With DFT-PBEsol, we obtain for the point defect As$_{\mathrm{N}}$ (site 2 of 6) in trigonal tantalum tungsten molybdenum nitride (TaW$_4$MoN$_6$) (P3m1, No. 156) (1 out of 24) a ΔE$_{sub}$ of 0.93 eV.

With HSE12, we obtain for the neutral point defect V$_{\mathrm{O}}$ in rhombohedral NaNbO$_3$ (R3c, No. 161) (40-atom supercell) (remark: doubtful) a total magnetization of the cell of 2 μ_B.

Calculations on the (10$\bar{1}$0) surface of trigonal Sc$_2$Au$_3$In intermetallic (P$\bar{3}$m1, No. 164) (4.1 Å thick) with DFT-HSE06 yield an electron work function of 3.67 eV.

With DFT-r2SCAN, we obtain for the point defect Br$_{\mathrm{I}}$ in orthorhombic gold iodide (AuI) (Fddd, No. 70) (1 out of 16) (remark: doubtful: it includes the strain energy of another functional's geometry) a ΔE$_{sub}$ of -0.12 eV.

Calculations on the point defect Be$_{\mathrm{Ni}}$ in fcc Ni (1 out of 27) with DFT-PBEsol yield a ΔE$_{sub}$ of -0.72 eV.

With DFT (LDA), we obtain for Ti4CdAg (Pmmn) (remark: doubtful: it includes the strain energy of another functional's geometry) an E$_{form}$ of -0.08 eV/atom.

With PET-MAD-S 1.6 (machine-learned potential), we obtain for cubic lanthanum iridium germanide (LaIrGe) (P2$_1$3, No. 198) a lowest optical phonon frequency at Γ (imaginary shown as negative) of 32.20 1/cm.

Calculations on monoclinic IrCo$_2$Cu$_2$Al$_5$ intermetallic (C2/m, No. 12) with DFT-HSE06 (remark: doubtful: it includes the strain energy of another functional's geometry) yield an E$_{form}$ of -0.33 eV/atom.

Calculations on orthorhombic indium gallium phosphide (InGa$_2$P$_3$) (Pmn2$_1$, No. 31) with DFT (LDA) yield a calculated largest gap near E$_F$ of 0.856 eV and a calculated HOMO-LUMO energy gap ΔE$_{HL}$ of 0.856 eV.

Calculations on trigonal barium magnesium hydride (Ba$_2$MgH$_6$) (P$\bar{3}$m1, No. 164) with DFT-r2SCAN yield a mean atomic volume of 14.0 Å3/atom.

Calculations on a neutral Ga-on-P antisite (site 2 of 3) in Ga2Al2NP3 (P1) (32-atom cell) with DFT-HSE06 yield a calculated largest gap near E$_F$ of 0.352 eV and a calculated HOMO-LUMO energy gap ΔE$_{HL}$ of 0.352 eV.

With revTPSS, we obtain for the point defect Cd$_{\mathrm{In}}$ (site 2 of 2) in tetragonal Mg$_{12}$PtIn$_3$ intermetallic (P4/mmm, No. 123) (1 out of 6) (remark: doubtful: it includes the strain energy of another functional's geometry) a ΔE$_{sub}$ of 0.16 eV.

With DFT (LDA), we obtain for tetragonal Pd$_3$Al intermetallic (P4/mbm, No. 127) (remark: doubtful: it includes the strain energy of another functional's geometry) an E$_{form}$ of -0.66 eV/atom.

With DFT-PBEsol, we obtain for the (11$\bar{2}$0) surface of rhombohedral Ba$_2$AuCu intermetallic (R3m, No. 160) (6.8 Å thick) a density of states within about 0.2 eV of the Fermi energy of 0.735 states/eV per atom.

With DFT-PBEsol, we obtain for tetragonal Sc$_2$Rh$_4$ZnAgB (I4mm, No. 107) a mean atomic volume of 14.2 Å3/atom.

With LDA+U, we obtain for the point defect Pb$_{\mathrm{Ti}}$ in monoclinic calcium titanium fluoride (CaTiF$_5$) (C2/c, No. 15) (25% Pb-doped) a total magnetization of the cell of 2 μ_B and a largest local spin magnetic moment μ$_{spin}$ of 0.895 μ_B.

With DFT-HSE06, we obtain for the neutral point defect V$_{\mathrm{As}}$ in tetragonal ZnMnAsO (P4/nmm, No. 129) (32-atom supercell) (remark: doubtful) a total magnetization of the cell of 0.155 μ_B.

With DFT-PBEsol, we obtain for the (110) surface of orthorhombic calcium zinc oxide (Ca$_2$ZnO$_3$) (Cmc2$_1$, No. 36) (11.2 Å thick) (remark: doubtful: the cells may differ in a second way, such as a distortion that only some of them made, so their differences needn't come from the stated change) an electron affinity (EA) of 1.57 eV.

With DFT-r2SCAN, we obtain for orthorhombic scandium bismuth sulfide (Sc$_2$BiS) (Pmmn, No. 59) a density of states within about 0.4 eV of the Fermi energy of 0.500 states/eV per atom.

Calculations on Sn substituting for In (site 3 of 5) in In5P2Sb3 (Cm) (1 in 15) with DFT-PBEsol (remark: doubtful) yield a total magnetization of the cell of 0.107 μ_B and a largest local spin magnetic moment μ$_{spin}$ of 0.016 μ_B.

With DFT-r2SCAN, we obtain for the neutral point defect C$_{\mathrm{i}}$ in tetragonal Nb$_5$Pd$_2$ intermetallic (I4/mmm, No. 139) (supercell of 35 atoms, under niobium-rich conditions) an E$_{form}$ of -0.68 eV.

Calculations on the (010) surface of orthorhombic cesium palladium telluride (Cs$_2$PdTe$_2$) (Immm, No. 71) (16.4 Å thick) with DFT-HSE06 yield a specific surface energy of 0.31 J m-2.

Calculations on the neutral point defect V$_{\mathrm{Ca}}$ (11-fold site) in tetragonal Ca$_4$Ag$_3$Bi$_8$ intermetallic (P$\bar{4}$m2, No. 115) (30-atom supercell) with BEEF-vdW yield a density of states within about 0.4 eV of the Fermi energy of 0.515 states/eV per atom.

With DFT-HSE06, we obtain for the (10$\bar{1}$0) surface of rhombohedral lithium iridium fluoride (LiIrF$_6$) (R$\bar{3}$, No. 148) (4.5 Å thick) an E$_{vac}$ − E$_{VBM}$ of 9.13 eV.